[r²SCAN+D3(BJ)] Ag2Sr2AsPO8 (Amm2): mean electronic relative permittivity = 3.296, long-wavelength refractive index (mean over directions) = 1.815
[r2SCAN meta-GGA] Al8Cu2RhTi (P422): density of states within about 0.4 eV of the Fermi level = 0.433 states/eV per atom
[r2SCAN meta-GGA] SnPbMg2S4 (Pmm2), lattice parameters set to Mg2PbSnSe4 values: calculated smallest direct gap = 1.646 eV
[HSE06 hybrid DFT] PbCd4S4Se (R3m), lattice parameters set to Cd4HgS4Se values: mean distance to the nearest neighbour = 2.542 Å, mean distance from the Pb site to its 4 nearest neighbours = 2.774 Å
[DFT (PBEsol)] MgRbAsBr3Cl3 (P1): static permittivity = 10
[GFN1-xTB (tight binding)] Al3Ga2P3As2 (R3m), -1% biaxial strain parallel to (0001): volume = 22 Å³ per atom
[PBEsol+SOC] PtMn2Mo (P4/mmm), lattice parameters set to CrMn2Pt values: density of states within about 0.2 eV of the Fermi level = 0.793 states/eV per atom, largest spin moment on one atom = 1.009 μB, largest orbital moment on one atom, in size = 0.009 μB
[DFT-LDA] HfTiMoCu (P4mm), on the lattice of HfTiMoPd: calculated band gap = 0.0 eV
[r2SCAN meta-GGA] AlIn3P2 (Ibam), lattice parameters set to Na3AlP2 values (remark: without LO-TO splitting): top optical phonon = 417 cm⁻¹
[DFT (PBEsol)] CuAgCa2P2 (P-6m2): density of states within about 0.2 eV of the Fermi level = 0.150 states/eV per atom, shear modulus (Hill average) = 44.58 GPa, Young's modulus (Hill average) = 111.5 GPa, elastic constant C11 = 174.8 GPa, elastic constant C12 = 67.22 GPa, elastic constant C13 = 37.41 GPa
[DFT (PBEsol)] Mg2RaS2O (Immm): hole mass (harmonic mean over directions) = 0.556 m_e, shear modulus (Hill average) = 33.49 GPa, Young's modulus (Hill average) = 85.44 GPa, Poisson's ratio (Hill average) = 0.275, longitudinal speed of sound in a polycrystal = 4.754 km/s
[r²SCAN+D3(BJ)] Nb2SnO6 (C2/c), uniaxially strained by -3.6% along [100]: lowest optical phonon at the zone centre (negative if imaginary) = 65.94 cm⁻¹, mean electronic relative permittivity = 6.341, long-wavelength refractive index (mean over directions) = 2.518